{"compound": "monoclinic HfO2", "space_group": "P21/c", "system": "Sn on Hf's site next to a vacancy of O, charge +2, on the O site with 3 Hf at 2.04 to 2.14 Å, atom: Sn with 6 O at 2.02 to 2.15 Å, part of the defect", "method": "HSE06 ΔSCF on r²SCAN geometries", "remark": "such values missed their lab check, which had only other elements", "Sn 3d XPS chemical shift vs. Sn on the Hf site (q = 0) [eV]": 0.65}
{"compound": "Si (silicon)", "system": "Sb–Sn complex (Sb_Si–Sn_Si), charge +1, atom: Sn with 3 Si at 2.52 Å and 1 Sb at 2.74 Å, part of the defect", "method": "HSE06 ΔSCF on r²SCAN geometries", "remark": "such values missed their lab check, which had only other elements; one k-point can split like atoms by about 0.3 eV", "Sn 3d XPS chemical shift vs. Sn on the Si site (q = 0) [eV]": 0.58}
{"compound": "β-gallium oxide", "space_group": "C2/m, no. 12", "system": "Sn–vacancy complex (Sn_Ga–V_Ga), charge -2, on the Ga site with 4 O at 1.84 to 1.87 Å, atom: Sn with 6 O at 2.01 to 2.06 Å, part of the defect", "method": "PBEsol ΔSCF on r²SCAN geometries", "remark": "such values missed their lab check, which had only other elements", "Sn 3d XPS chemical shift vs. Sn on the Ga site (q = +1) [eV]": -1.63}
{"compound": "GaAs (gallium arsenide)", "system": "Sn substitutional on As (Sn_As), charge -1, atom: Sn with 4 Ga at 2.53 to 2.54 Å, part of the defect", "method": "HSE06 ΔSCF on r²SCAN geometries", "remark": "such values missed their lab check, which had only other elements; one k-point can split like atoms by about 0.3 eV", "Sn 3d XPS chemical shift vs. Sn on the Ga site (q = +1) [eV]": -2.50}
{"compound": "InGaZnO4", "space_group": "P2/m", "system": "Sn on In's site next to a vacancy of Ga, Ga and Zn ordered in rows, charge -2, on the In site with 6 O at 2.17 to 2.23 Å, atom: Sn with 6 O at 2.03 to 2.16 Å, part of the defect", "method": "PBEsol ΔSCF on r²SCAN geometries", "remark": "such values missed their lab check, which had only other elements", "Sn 3d XPS chemical shift vs. Sn on the Ga site (q = +1) [eV]": -1.20}
{"compound": "tetragonal rutile tin dioxide", "system": "Zn substitutional on Sn (Zn_Sn), charge -2, atom: Sn with 6 O at 2.01 to 2.10 Å, 3.1 Å from the defect", "method": "PBEsol ΔSCF on r²SCAN geometries", "remark": "such values missed their lab check, which had only other elements", "Sn 3d BE shift vs. pristine crystal [eV]": -0.92}